Crystal, Space group, Case, Theory, Result
La2PdAu3Ge4, P4mm, "Pt substituting for Au (5-fold site), 1 in 12", r2SCAN, density of states N(E) averaged over approximately EF ± 0.4 eV 0.368 states/eV per atom
Sc8C4S2TeSe, Imm2, -, BEEF-vdW, density of states N(E) averaged over approximately EF ± 0.4 eV 0.160 states/eV per atom
Sr2TiO3F2, P4/nmm, "V substituting for Ti, 25% V", r2SCAN+D3(BJ), total spin magnetic moment of the cell 1 Bohr magnetons; largest single-site spin moment (m_max) 0.749 Bohr magnetons
RuNiCuAl2, I4mm, "(100) surface, 7.4 Å film", r2SCAN, workfunction 4.05 eV
AlSrO₃, Pm3̄m, -, HSE06, volume 10.9 Å³/atom
rocksalt GaTe, -, "(110)-oriented surface, 8.2 Å film", HSE06, density of states N(E) averaged over approximately EF ± 0.2 eV 0.301 states/eV per atom
CsThS2F, P21/m, "(100) surface, 7.9 Å film", HSE06, EA 1.81 eV
MnB₂GeO₆, R3̄, "cadmium-for-boron substitution, 1 in 8", r2SCAN, calculated largest gap near EF 2.553 eV; calculated HOMO-LUMO energy gap ΔEHL 0.000 eV